First-principles data

| formula | symmetry | case | functional | remark | isotropic ²⁹Si hyperfine coupling a [MHz] | axial ²⁹Si hyperfine coupling b (A∥ = a + 2b) [MHz] |
|---|---|---|---|---|---|---|
| 4H-SiC | P63mc | Si on C's site next to Ti on Si's site, 4H polytype, charge +3, spin 1/2, on the quasi-cubic site of C and the quasi-cubic site of Si, about Cs symmetry, nucleus: Si with 3 C at 1.87 to 1.91 Å, 2.65 Å from the atom with the most spin, mean of 2 alike | DD-PBE0 on HSE06 geometries | the ground state is unsure; the isotropic part lacks core polarization | -41.6 | -13.5 |
| silicon | - | Au–Te defect pair (AuSi–TeSi), charge 0, spin 1/2, about Cs symmetry, nucleus: Si with 4 Si at 2.34 to 2.36 Å, 5.77 Å from the atom with the most spin, mean of 2 alike | DD-PBE0 on HSE06 geometries | the isotropic part lacks core polarization | -9.92 | -2.11 |